Computed values

crystal	space group	case	theory	remark	result	measured
C6H10O6	C2	-	r²SCAN+D3(BJ)	doubtful	hole effective mass (harmonic mean over directions) 3.373 m0	-
LiNaBi2Se4	P2/m	-	PBEsol	doubtful	hole effective mass (harmonic mean over directions) 1.024 m0	-
delafossite ScCuO2	R-3m	+1.5% biaxial strain in the (0001) plane	r²SCAN-L	doubtful	hole effective mass (harmonic mean over directions) 1.036 m0	-
KAg2PCl6	R3	+2% biaxial strain in the (0001) plane	WC	doubtful	hole effective mass (harmonic mean over directions) 2.105 m0	-
KHBr2	R-3m	-	HSE06	-	hole effective mass (harmonic mean over directions) 1.480 m0	-
Be3ZnTe3S	Imm2	Cm order with 42% unlike pairs	HSE12	-	hole effective mass (harmonic mean over directions) 0.312 m0	-
Ce2HfO6	P-3m1	-3% uniaxial strain along [0001], other dimensions held	LDA	-	hole effective mass (harmonic mean over directions) 1.578 m0; energy relative to the unstrained structure 12.21 meV/atom; applied uniaxial stress (σ > 0 for tension) -10.59 GPa	-
CdGa2SiO6	R3	-	vdW-DF3-opt1	doubtful	hole effective mass (harmonic mean over directions) 2.161 m0	-
CH4N2O	P21212	at 0.5 GPa	TASK	-	hole effective mass (harmonic mean over directions) 3.629 m0	-
Ge2H12B2N2	P21/c	at 4 GPa	MS-PBEl	-	hole effective mass (harmonic mean over directions) 1.373 m0	-
cinnabar-type HgSe	P3221	+3.6% shear strain between [11-20] and [1-100]	rev-vdW-DF2	-	hole effective mass (harmonic mean over directions) 0.772 m0; median optical transition energy 2.923 eV; energy relative to the unstrained structure 1.608 meV/atom; shear stress component 0.539 GPa	unstrained HgSe (zinc blende, F-43m): hole mass = 0.78 m_e (single value)
Ge4H11NO2Te	Pmn21	-	r²SCAN+D3(BJ)	-	hole effective mass (harmonic mean over directions) 2.362 m0	-
CSe2	P42/mnm	at 4 GPa	HLE17	doubtful	hole effective mass (harmonic mean over directions) 0.658 m0	-
NaAlSiS4	I-4	-	LDA	doubtful	hole effective mass (harmonic mean over directions) 1.673 m0	-
Ba4HgPb2	R-3m	-	LDA	doubtful	hole effective mass (harmonic mean over directions) 0.120 m0	-
PdTe2Br6	P-1	-	rVV10	-	hole effective mass (harmonic mean over directions) 1.463 m0	-
Ba2LaSbO6	Fm-3m	on the lattice of Ba2DySbO6	PBEsol	doubtful	hole effective mass (harmonic mean over directions) 1.139 m0	-
titanite-type CaGe2O5	C2/c	+5.4% shear strain between [100] and [010]	PBEsol	-	hole effective mass (harmonic mean over directions) 2.716 m0; energy relative to the unstrained structure 5.173 meV/atom; shear stress component 2.772 GPa	-
CdMg2S2Se	R3m	-	PBEsol	-	hole effective mass (harmonic mean over directions) 0.412 m0; Hill-averaged shear modulus GH 16.52 GPa; VRH Young's modulus 45.05 GPa; elastic tensor component C11 79.65 GPa; elastic tensor component C12 46.56 GPa	-
Ga2BPAs2	Imm2	+3% biaxial strain in the (001) plane, other dimensions held	TASK	-	hole effective mass (harmonic mean over directions) 0.184 m0	-
MgAuF5	P-1	-	r²SCAN	doubtful	hole effective mass (harmonic mean over directions) 3.129 m0	-
NaAs4N3O6	P6/mmm	-	SOGGA	-	hole effective mass (harmonic mean over directions) 1.740 m0; median optical transition energy 6.865 eV	-
orthorhombic PbCl2	-	+0.75% shear strain between [010] and [100]	mTASK	-	hole effective mass (harmonic mean over directions) 2.179 m0	-
Sr4PbO5	I4	-	PBEsol	doubtful	hole effective mass (harmonic mean over directions) 0.756 m0	-
K2MnGeF6	R-3	-	r²SCAN	-	hole effective mass (harmonic mean over directions) 0.801 m0; largest atomic spin magnetic moment 4.583 μ_B	-
C24H16F4I2N2	P-1	+1.2% uniaxial strain along [010]	vdW-DF-cx	doubtful	hole effective mass (harmonic mean over directions) 3.944 m0	-
SnPbCd2Br4I4	P-1	-	r²SCAN+rVV10	-	hole effective mass (harmonic mean over directions) 1.117 m0	-
MgTa2O6	P42/mnm	-1.5% uniaxial strain along [110]	r²SCAN+SOC	-	hole effective mass (harmonic mean over directions) 1.888 m0; energy relative to the unstrained structure 3.085 meV/atom; applied uniaxial stress (σ > 0 for tension) -5.846 GPa	-
Mg2CdAs2O8	P-1	-	MS-B86bl	doubtful	hole effective mass (harmonic mean over directions) 3.496 m0	-
Na2AgTlF6	R3	-2% biaxial strain in the (11-20) plane	r²SCAN	doubtful	hole effective mass (harmonic mean over directions) 8.831 m0	-
La4Ti3O12	R-3	+1.6% biaxial strain in the (0001) plane	r²SCAN	-	hole effective mass (harmonic mean over directions) 1.237 m0; energy relative to the unstrained structure 6.377 meV/atom; mean in-plane stress (negative in compression) 5.381 GPa	-
MgCu2F12	P-4m2	at 0.5 GPa	r²SCAN+D3(BJ)	-	hole effective mass (harmonic mean over directions) 1.890 m0	-